orthorhombic CuSbTeSe [Pnma]
functional: an independent-particle absorption spectrum (r2SCAN, shifted to HSE06's gap)
calculated absorption onset relative to the band gap: 0.17 eV
optical anisotropy Δn (589 nm): 0.729
RI at 589 nm: 4.89

CrTiN2 [R-3m]
functional: r²SCAN
mean atomic volume: 9.2 Å³/atom